Calculated properties

DFT (PBEsol) run on trigonal Ga4NPAs2 (P3m1, no. 156) finished: enthalpy of formation = -0.2 eV per atom
HISS run on NpTeO5, nanosheet finished: computed VBM–CBM gap = 4.3 eV
DFT (r2SCAN) run on orthorhombic ordered In0.125Ga0.625Al0.25P0.25As0.75 (Fmm2, no. 42), biaxially strained by -1.5% in the (001) plane finished: computed VBM–CBM gap = 1.3 eV
DFT (PBEsol) run on trigonal CoNiCu (P3m1, no. 156), 8 GPa finished: volume per atom = 10 Å³/atom